Computed values

Within GLLB-SC, Sr2YSbO6 (space group Fm-3m) (remark: doubtful) is found to have an orientationally averaged effective hole mass (harmonic average) of 1.950 m_e.